Q: What does r²SCAN+rVV10 give for cubic Gd$_3$InO$_6$ (Ia$\bar{3}$)?
A: The maximum local moment m$_{max}$ is 6.84 μ_B, the μ_0M_s is 0.00 T and the energy of the lowest non-ferromagnetic order relative to the ferromagnetic state is -5 meV per magnetic atom.

Q: What does r2SCAN give for hexagonal Y$_5$Al$_3$ (P6$_3$/mcm)?
A: The volume per atom is 27.6 Å3/atom.

Q: What does LDA give for the (10-12) surface of YCo(CN)6 (P63/mmc) (no spin)?
A: The surface formation energy is 0.74 J/m^2.

Task: estimate the r2SCAN result for monoclinic Cu$_2$HgSiSe$_3$S (Cm).
Answer: mass density 6.00 g/cm^3, ΔE vs. competing phases 11 meV/atom and atomization energy per atom 3.32 eV per atom

Q: What does G0W0@r²SCAN (with r²SCAN's spin-orbit coupling added) give for K3AuTe (Pnma)?
A: The minimum vertical band gap from one-shot GW with spin-orbit coupling is 3.11 eV and the calculated G0W0+SOC direct–fundamental gap difference is 0.00 eV.

Task: estimate the the study of doping limits (r²SCAN, against HSE06's band edges) result for AgCd2AlSe4 (Pmn21).
Answer: CBM energy minus n-type Fermi-level pinning energy 0.25 eV, E$_F$ − E$_V$ at the p-type doping limit 0.60 eV and min(n-type doping limit below CBM, p-type doping limit above VBM) 0.25 eV

Task: estimate the r²SCAN+rVV10 result for the neutral thallium vacancy in triclinic Tl$_3$GeTe$_3$ (P$\bar{1}$) (Tl-rich limit).
Answer: ΔE$_f$ 1.10 eV

Q: What does r2SCAN give for the (116) surface of MgGeP2 (I-42d) (remark: may be polar)?
A: The surface formation energy is 0.89 J/m^2.

Q: What does r2SCAN give for tetragonal CsTaN$_2$ (I$\bar{4}$2d)?
A: The mass density is 6.66 g/cm^3, the ΔE vs. competing phases is -250 meV/atom and the atomization energy per atom is 5.68 eV per atom.

Task: estimate the r2SCAN result for V3SiC2 (P63/mmc).
Answer: volume per atom 10.4 Å3/atom

Task: estimate the r2SCAN result for the (10-11) surface of Na2CuIn2 (R-3m).
Answer: surface formation energy 0.32 J/m^2

Task: estimate the r2SCAN result for tetragonal Mn$_3$Co$_4$Ga (I4/mmm).
Answer: Fermi velocity (RMS average) 2.50 10⁵ m/s, plasma frequency ω$_p$ along a 3.00 eV, b-axis plasma frequency 3.00 eV and intraband plasma frequency for c-axis polarisation 2.57 eV